Calculated properties

With LAK on r²SCAN geometries, we obtain for an O atom (bonded to 2 In and 1 Ga; 3.88 Å from the defect) at two interstitial H from a split H2 (charge 0; as one H on metal and a hydroxyl; the metals nearest to either H are Zn at 1.7 Å, Zn at 1.7 Å, Zn at 2.3 Å, Ga at 2.4 Å and Ga at 2.6 Å) in amorphous InGaZnO4 of low density (5.53 g/cm³) (remark: such values missed their lab check; a learned potential made the glass) an electric quadrupole coupling constant C_Q of the O-17 nucleus of 5.36 MHz.
With r²SCAN with semicore states, we obtain for an O atom (bonded to 2 Ga and 2 Zn at 1.84 to 2.10 Å) in amorphous Ga-Zn oxide (Ga:Zn = 5:1) (defect-free, quenched sample 3) (remark: such values missed their lab check; a learned potential made the glass; the sign means little, as η is near 1) an electric quadrupole coupling constant C_Q of the O-17 nucleus of -3.45 MHz.
With LAK on r²SCAN geometries, we obtain for an O atom (neighbours Ga at 1.88 Å (which has 4 O), Ga at 1.93 Å (4 O), In at 2.15 Å (5 O); 2.35 Å from the defect) at interstitial H (charge -1; as H on metal; nearest metals Ga at 1.6 Å, Ga at 1.8 Å, Ga at 2.9 Å, Ga at 3.1 Å and In at 3.2 Å) in amorphous In-Ga-O with In:Ga = 1:2 (remark: such values missed their lab check; a learned potential made the glass; usually not the lowest form at this charge; includes a lasting rearrangement of the glass) an electric quadrupole coupling constant C_Q of the O-17 nucleus of 3.87 MHz and an electric field gradient asymmetry parameter of 0.46.
With LAK on r²SCAN geometries, we obtain for an O atom (bonded to 4 In; 3.03 Å from the defect) at an O vacancy holding one H (charge -1; as H on metal; the missing O was bonded to 4 In; nearest metals In at 1.9 Å, In at 2.2 Å, In at 2.4 Å, In at 2.4 Å and In at 3.4 Å) in a-In2O3 (remark: such values missed their lab check; a learned potential made the glass; it may ionize in a larger cell; metals trap two of the electrons, and in HSE06 such forms are almost never as stable as charge +1; includes a lasting rearrangement of the glass) an electric quadrupole coupling constant C_Q of the O-17 nucleus of -1.63 MHz.
With HSE06 on r²SCAN geometries, we obtain for an O atom (neighbours Zn at 1.83 Å (which has 4 O), Zn at 1.86 Å (4 O), Zn at 1.91 Å (4 O); 2.74 Å from the defect) at an O vacancy (charge +2; the missing O was bonded to 1 Ga and 2 Zn; nearest metals Ga at 2.4 Å, Zn at 2.7 Å, Zn at 2.7 Å, Zn at 2.7 Å and Zn at 2.8 Å) in amorphous Ga-Zn-O with Ga:Zn = 1:5 (remark: such values missed their lab check; a learned potential made the glass) an electric quadrupole coupling constant C_Q of the O-17 nucleus of 3.41 MHz and an electric field gradient asymmetry parameter of 0.63.
Calculations on an O atom (bonded to 3 In and 1 Zn; 3.66 Å from the defect) at an O vacancy holding two H (charge +2; as one H on metal and a hydroxyl; the missing O was bonded to 1 Ga and 2 Zn; nearest metals Ga at 1.9 Å, Zn at 2.0 Å, Zn at 2.5 Å, Ga at 3.3 Å and Zn at 3.4 Å) in amorphous In-Ga-Zn-O (In:Ga:Zn = 1:1:2) with HSE06 on r²SCAN geometries (remark: such values missed their lab check; a learned potential made the glass) yield an electric quadrupole coupling constant C_Q of the O-17 nucleus of -2.16 MHz.
With DFT-r2SCAN, we obtain for an O atom (bonded to 1 In, 1 Ga and 1 Zn; 2.85 Å from the defect) at an O vacancy (charge +2; the missing O was bonded to 2 In, 1 Ga and 1 Zn; nearest metals In at 2.1 Å, Ga at 2.2 Å, In at 2.3 Å, Zn at 2.6 Å and In at 3.2 Å) in amorphous In-Ga-Zn-O (In:Ga:Zn = 2:3:1) (remark: such values missed their lab check; a learned potential made the glass) an electric quadrupole coupling constant C_Q of the O-17 nucleus of 3.26 MHz and an electric field gradient asymmetry parameter of 0.25.
Calculations on an O atom (bonded to 3 In; 3.98 Å from the defect) at interstitial H (charge -1; as H on metal; nearest metals In at 1.8 Å, In at 3.1 Å, In at 3.4 Å, In at 3.5 Å and In at 3.5 Å) in amorphous In-Ga-Zn oxide (In:Ga:Zn = 4:1:1) with HSE06 on r²SCAN geometries (remark: such values missed their lab check; a learned potential made the glass; usually not the lowest form at this charge) yield an electric quadrupole coupling constant C_Q of the O-17 nucleus of 5.43 MHz.
With LAK on r²SCAN geometries, we obtain for an O atom (bonded to 3 In at 2.02 to 2.11 Å) in amorphous In-Ga-Zn-O (In:Ga:Zn = 10:1:1) (defect-free, melt-quenched sample 5) (remark: such values missed their lab check; a learned potential made the glass) an electric quadrupole coupling constant C_Q of the O-17 nucleus of 4.60 MHz.
Calculations on an O atom (bonded to 3 In and 1 Zn; 3.19 Å from the defect) at an O vacancy with one H 3.1 Å away (charge -1; as H on metal; the missing O was bonded to 1 Ga and 2 Zn; the metals nearest to the vacant site are Zn at 1.6 Å, Ga at 1.6 Å, Zn at 2.2 Å, Zn at 2.6 Å and In at 3.3 Å) in amorphous In-Ga-Zn-O (In:Ga:Zn = 2:1:1) with DFT-r2SCAN (remark: such values missed their lab check; a learned potential made the glass; the structure isn't a minimum in HSE06; it may ionize in a larger cell; metals trap two of the electrons, and in HSE06 such forms are almost never as stable as charge +1) yield an electric quadrupole coupling constant C_Q of the O-17 nucleus of 4.79 MHz and an electric field gradient asymmetry parameter of 0.40.
With LAK on r²SCAN geometries, we obtain for an O atom (bonded to 3 In and 1 Ga at 1.99 to 2.25 Å) in amorphous In-Ga-O with In:Ga = 2:1 (defect-free, melt-quenched sample 4) (remark: such values missed their lab check; a learned potential made the glass) an electric quadrupole coupling constant C_Q of the O-17 nucleus of 2.35 MHz.
With HSE06 on r²SCAN geometries, we obtain for an O atom (bonded to 3 In and 1 Ga; 3.40 Å from the defect) at interstitial H (charge -1; as a hydroxyl; nearest metals Ga at 2.5 Å, Ga at 2.6 Å, Ga at 2.6 Å, In at 2.8 Å and In at 2.8 Å) in amorphous In-Ga-Zn-O (In:Ga:Zn = 3:2:1) (remark: such values missed their lab check; a learned potential made the glass; it may ionize in a larger cell; metals trap two of the electrons, and in HSE06 such forms are almost never as stable as charge +1; includes a lasting rearrangement of the glass; the sign means little, as η is near 1) an electric quadrupole coupling constant C_Q of the O-17 nucleus of 2.31 MHz.
Calculations on an O atom (bonded to 2 In and 1 Zn at 2.07 to 2.15 Å) in amorphous In-Ga-Zn-O (In:Ga:Zn = 5:1:3) (defect-free, melt-quenched sample 5) with r²SCAN with semicore states (remark: such values missed their lab check; a learned potential made the glass) yield an electric quadrupole coupling constant C_Q of the O-17 nucleus of 3.41 MHz.
With DFT-r2SCAN, we obtain for an O atom (bonded to 3 Ga; 3.96 Å from the defect) at an O vacancy holding one H (charge +1; as H on metal; the missing O was bonded to 3 Ga; nearest metals Ga at 2.0 Å, Ga at 2.0 Å, Ga at 2.2 Å, Ga at 3.1 Å and Ga at 3.3 Å) in a-Ga2O3 (remark: such values missed their lab check; a learned potential made the glass) an electric quadrupole coupling constant C_Q of the O-17 nucleus of 5.78 MHz and an electric field gradient asymmetry parameter of 0.09.
With DFT-r2SCAN, we obtain for an O atom (bonded to 3 In and 1 Zn; 2.69 Å from the defect) at interstitial H (charge +1; as a hydroxyl; nearest metals In at 2.6 Å, In at 2.6 Å, In at 2.7 Å, Zn at 2.8 Å and Zn at 2.9 Å) in amorphous In-Zn oxide (In:Zn = 2:1) (remark: such values missed their lab check; a learned potential made the glass) an electric quadrupole coupling constant C_Q of the O-17 nucleus of 2.75 MHz and an electric field gradient asymmetry parameter of 0.33.
Calculations on an O atom (bonded to 2 Ga and 1 Zn; 3.00 Å from the defect) at interstitial H (charge -1; as H on metal; nearest metals Ga at 1.6 Å, Zn at 2.1 Å, Ga at 2.3 Å, Ga at 2.9 Å and Ga at 3.1 Å) in amorphous Ga-Zn oxide (Ga:Zn = 2:1) with DFT-r2SCAN (remark: such values missed their lab check; a learned potential made the glass; usually not the lowest form at this charge; includes a lasting rearrangement of the glass) yield an electric quadrupole coupling constant C_Q of the O-17 nucleus of 4.43 MHz and an electric field gradient asymmetry parameter of 0.29.
With LAK on r²SCAN geometries, we obtain for an O atom (bonded to 1 Ga and 2 Zn at 1.83 to 1.97 Å) (the lower in coupling of 2 such) in amorphous In-Ga-Zn-O (In:Ga:Zn = 1:3:6) (defect-free, melt-quenched sample 8) (remark: such values missed their lab check; a learned potential made the glass) an electric quadrupole coupling constant C_Q of the O-17 nucleus of 3.88 MHz.
Calculations on an O atom (bonded to 2 In and 2 Zn; to 1 In and 3 Zn without the defect; 2.54 Å from the defect) at interstitial H (charge -1; as a hydroxyl; nearest metals Zn at 2.3 Å, In at 2.5 Å, Zn at 2.5 Å, Zn at 2.7 Å and In at 3.0 Å) in amorphous In-Zn-O with In:Zn = 1:1 with HSE06 on r²SCAN geometries (remark: such values missed their lab check; a learned potential made the glass; it may ionize in a larger cell; metals trap two of the electrons, and in HSE06 such forms are almost never as stable as charge +1; includes a lasting rearrangement of the glass) yield an electric quadrupole coupling constant C_Q of the O-17 nucleus of 2.23 MHz.
With LAK on r²SCAN geometries, we obtain for an O atom (bonded to 1 Ga and 2 Zn; 3.15 Å from the defect) at an O vacancy holding one H (charge -1; as H on metal; the missing O was bonded to 2 In and 2 Zn; nearest metals Zn at 1.8 Å, Zn at 1.9 Å, In at 2.1 Å, In at 2.6 Å and Zn at 3.7 Å) in amorphous In-Ga-Zn-O (In:Ga:Zn = 3:1:1) (remark: such values missed their lab check; a learned potential made the glass; it may ionize in a larger cell; metals trap two of the electrons, and in HSE06 such forms are almost never as stable as charge +1) an electric quadrupole coupling constant C_Q of the O-17 nucleus of 4.95 MHz.
With LAK on r²SCAN geometries, we obtain for an O atom (bonded to 1 Ga and 3 Zn; 3.60 Å from the defect) at an O vacancy (charge 0; the missing O was bonded to 2 Ga and 1 Zn; nearest metals Zn at 1.5 Å, Ga at 1.9 Å, Ga at 2.4 Å, Zn at 3.2 Å and Zn at 3.4 Å) in amorphous Ga-Zn oxide (Ga:Zn = 1:2) (remark: such values missed their lab check; a learned potential made the glass) an electric quadrupole coupling constant C_Q of the O-17 nucleus of 3.27 MHz.
With DFT-r2SCAN, we obtain for an O atom (bonded to 1 In and 3 Zn; 3.18 Å from the defect) at an O vacancy holding one H (charge +1; as H on metal; the missing O was bonded to 2 In and 1 Zn; nearest metals Zn at 1.9 Å, In at 2.2 Å, In at 2.6 Å, Zn at 2.7 Å and In at 3.3 Å) in amorphous In-Zn-O with In:Zn = 5:1 (remark: such values missed their lab check; a learned potential made the glass; includes a lasting rearrangement of the glass) an electric quadrupole coupling constant C_Q of the O-17 nucleus of 0.44 MHz and an electric field gradient asymmetry parameter of 0.48.
With HSE06 on r²SCAN geometries, we obtain for an O atom (bonded to 3 Ga; 2.66 Å from the defect) at an O vacancy (charge 0; the missing O was bonded to 1 In, 1 Ga and 1 Zn; nearest metals Ga at 1.6 Å, Zn at 1.8 Å, In at 2.5 Å, Zn at 3.2 Å and Ga at 3.3 Å) in amorphous In-Ga-Zn-O (In:Ga:Zn = 1:2:1) (remark: such values missed their lab check; a learned potential made the glass) an electric quadrupole coupling constant C_Q of the O-17 nucleus of 5.22 MHz.
Calculations on an O atom (bonded to 1 In and 3 Zn; 3.10 Å from the defect) at an O vacancy (charge 0; the missing O was bonded to 1 In and 3 Zn; nearest metals Zn at 1.7 Å, Zn at 1.8 Å, In at 2.2 Å, Zn at 2.7 Å and In at 3.0 Å) in amorphous In-Zn-O with In:Zn = 1:2 with DFT-r2SCAN (remark: such values missed their lab check; a learned potential made the glass; it may ionize in a larger cell; includes a lasting rearrangement of the glass) yield an electric quadrupole coupling constant C_Q of the O-17 nucleus of 2.57 MHz and an electric field gradient asymmetry parameter of 0.52.
Calculations on an O atom (bonded to 2 In and 2 Zn; 2.54 Å from the defect) at two interstitial H from a split H2 (charge 0; as one H on metal and a hydroxyl; the metals nearest to either H are Zn at 1.7 Å, Zn at 1.8 Å, Zn at 2.2 Å, In at 2.6 Å and In at 2.8 Å) in amorphous In-Ga-Zn-O (In:Ga:Zn = 2:1:3) with HSE06 on r²SCAN geometries (remark: such values missed their lab check; a learned potential made the glass) yield an electric quadrupole coupling constant C_Q of the O-17 nucleus of 2.00 MHz.
Calculations on an O atom (bonded to 1 Ga and 3 Zn; 3.87 Å from the defect) at an O vacancy holding one H (charge +1; as H on metal; the missing O was bonded to 1 Ga and 3 Zn; nearest metals Zn at 1.7 Å, Zn at 2.0 Å, Ga at 2.1 Å, Zn at 2.9 Å and Ga at 3.4 Å) in amorphous Ga-Zn-O with Ga:Zn = 1:1 with LAK on r²SCAN geometries (remark: such values missed their lab check; a learned potential made the glass) yield an electric quadrupole coupling constant C_Q of the O-17 nucleus of -3.81 MHz.
Calculations on an O atom (bonded to 3 In and 1 Ga at 1.90 to 2.34 Å) in amorphous In-Ga-O with In:Ga = 3:1 (defect-free, melt-quenched sample 8) with r²SCAN with semicore states (remark: such values missed their lab check; a learned potential made the glass) yield an electric quadrupole coupling constant C_Q of the O-17 nucleus of -2.71 MHz.
Calculations on an O atom (bonded to 1 In and 2 Ga; 3.66 Å from the defect) at an O vacancy holding two H (charge +2; as one H on metal and a hydroxyl; the missing O was bonded to 1 In and 2 Ga; nearest metals Ga at 1.8 Å, Ga at 1.9 Å, In at 2.3 Å, Ga at 3.1 Å and Ga at 3.3 Å) in amorphous In-Ga oxide (In:Ga = 1:5) with DFT-r2SCAN (remark: such values missed their lab check; a learned potential made the glass) yield an electric quadrupole coupling constant C_Q of the O-17 nucleus of 5.60 MHz and an electric field gradient asymmetry parameter of 0.30.
With DFT-r2SCAN, we obtain for an O atom (bonded to 3 In and 1 Zn; to 2 In, 1 Ga and 1 Zn without the defect; 2.14 Å from the defect) at an O vacancy holding one H (charge +1; as H on metal; the missing O was bonded to 3 In and 1 Zn; nearest metals In at 1.8 Å, Zn at 2.0 Å, In at 2.2 Å, Ga at 3.5 Å and Zn at 3.7 Å) in amorphous In-Ga-Zn oxide (In:Ga:Zn = 2:1:2) (remark: such values missed their lab check; a learned potential made the glass; includes a lasting rearrangement of the glass) an electric quadrupole coupling constant C_Q of the O-17 nucleus of 2.03 MHz and an electric field gradient asymmetry parameter of 0.55.
Calculations on an O atom (bonded to 3 In and 1 Ga; 2.79 Å from the defect) at interstitial H (charge -1; as a hydroxyl; nearest metals Ga at 2.4 Å, In at 2.5 Å, In at 2.6 Å, Ga at 3.1 Å and In at 3.2 Å) in amorphous In-Ga-O with In:Ga = 1:1 with LAK on r²SCAN geometries (remark: such values missed their lab check; a learned potential made the glass; metals trap two of the electrons, and in HSE06 such forms are almost never as stable as charge +1; includes a lasting rearrangement of the glass) yield an electric quadrupole coupling constant C_Q of the O-17 nucleus of 2.30 MHz.
With HSE06 on r²SCAN geometries, we obtain for an O atom (bonded to 1 In, 2 Ga and 1 Zn; to 1 In and 2 Ga without the defect; 3.35 Å from the defect) at an O vacancy (charge 0; the missing O was bonded to 1 In and 2 Zn; nearest metals Zn at 1.8 Å, In at 1.8 Å, Zn at 1.8 Å, In at 3.4 Å and In at 3.4 Å) in amorphous In-Ga-Zn-O (In:Ga:Zn = 1:3:2) (remark: such values missed their lab check; a learned potential made the glass) an electric quadrupole coupling constant C_Q of the O-17 nucleus of -3.44 MHz.
With HSE06 on r²SCAN geometries, we obtain for an O atom (bonded to 1 Ga and 2 Zn; 3.30 Å from the defect) at interstitial H (charge -1; as a hydroxyl; nearest metals Zn at 2.3 Å, Zn at 2.7 Å, Zn at 2.7 Å, Ga at 2.8 Å and In at 2.8 Å) in amorphous In-Ga-Zn-O (In:Ga:Zn = 1:1:4) (remark: such values missed their lab check; a learned potential made the glass; metals trap two of the electrons, and in HSE06 such forms are almost never as stable as charge +1; includes a lasting rearrangement of the glass) an electric quadrupole coupling constant C_Q of the O-17 nucleus of 4.68 MHz.
With HSE06 on r²SCAN geometries, we obtain for an O atom (bonded to 1 In and 3 Zn; 3.37 Å from the defect) at an O vacancy (charge 0; the missing O was bonded to 3 In; nearest metals In at 1.5 Å, In at 2.2 Å, In at 2.6 Å, In at 3.5 Å and Zn at 3.5 Å) in amorphous In-Ga-Zn-O (In:Ga:Zn = 5:1:6) (remark: such values missed their lab check; a learned potential made the glass; includes a lasting rearrangement of the glass) an electric quadrupole coupling constant C_Q of the O-17 nucleus of -3.13 MHz.